According to r²SCAN+rVV10, AlB3N4 [C2/m, no. 12] (+1% (001) biaxial strain, out-of-plane dimension fixed) has a mean electron mass of 0.86 m_e.
At the PBEsol level, InScO3 [P3m1] (-2.4% biaxial strain in the (11-20) plane) shows a mean electron mass of 0.36 m_e.
According to MACE-MPA-0 (machine-learned potential), NbMoAl4 [F222, no. 22] (under 5 GPa pressure) has a volume of 16 Å³/atom.
According to PET-OMat-S (machine-learned potential), MoAl [Cmmm] (+4.5% uniaxial strain along [100]) has a volume of 15 Å³/atom.
According to PBEsol, RuCoSnAl [P4mm, no. 99] (+2% (001) biaxial strain) has a volume of 14 Å³/atom.
At the PBEsol level, MnFeTe2 [P-3m1, no. 164] (-1% (0001) biaxial strain) shows a volume of 18 Å³/atom.
According to SevenNet-l3i5 (machine-learned potential), RbLaIrO4 [I4mm] has an energy of formation of -1.8 eV/atom.
According to PBE+D3(BJ), InGa3Te2Se2 [P3m1, no. 156] (-2.4% (0001) biaxial strain, out-of-plane dimension fixed) has a mean distance to the nearest neighbour of 2.560 Å, a shortest distance from In to its first shell of neighbours of 2.598 Å and a longest distance from In to its first shell of neighbours of 2.630 Å.
At the PBEsol level, Hg2MgZnS4 [P3m1, no. 156] (P3m1 ordering, 10% unlike pairs) shows an energy of formation of -0.6 eV/atom.
According to PET-MAD-S 1.6 (machine-learned potential), Nb3Mo3PtAl [Pmm2, no. 25] has an energy of formation of -0.3 eV/atom.
According to PBE, ZrTi3O8 [Cm, no. 8] has a shortest distance from O to its first shell of neighbours of 1.770 Å and a longest distance from O to its first shell of neighbours of 2.202 Å.
According to PBE, Zr2NbV2Re [C2/m, no. 12] (-1.5% (010) biaxial strain) has a volume of 18 Å³/atom.
According to SevenNet-0 (machine-learned potential), magnesium silicon nitride [R3m, no. 160] has a volume of 11 Å³/atom.
According to LDA, KTlTeCl6 [P4/nmm, no. 129] has a density of 4.165 g/cm³, a mean distance to the nearest neighbour of 2.724 Å, a lattice constant a of 6.905 Å and a lattice constant c of 9.764 Å.
At the LDA level, TiMoSe4 [P-6m2] (+1% uniaxial strain along [0001]) shows a volume of 20 Å³/atom.
At the r2SCAN level, Pt3Sb [I4/mmm, no. 139] (+2.25% shear deformation between [100] and [001]) (remark: doubtful: the cells may differ in a second way, such as a distortion that only some of them made, so their differences needn't come from the stated change) shows a density of states within about 0.2 eV of the Fermi level of 0.157 states/eV per atom.